DFT results

[rev-vdW-DF2] solid Ag3(C10H10F7N2)3 (C10H10F7N2 has SMILES CC(C)(C)c1cc(C(F)(F)C(F)(F)C(F)(F)F)n[n-]1), ordered model of a disordered molecular solid, P21/c symmetry, primitive-cell Z = 4: mean r(Ag–N) = 2.079 Å, shortest N···H contact between neighbouring molecules = 2.55 Å, shortest F···C contact between neighbouring molecules = 2.98 Å, shortest intermolecular hydrogen–hydrogen contact distance = 2.16 Å, shortest Ag···C contact between neighbouring molecules = 3.38 Å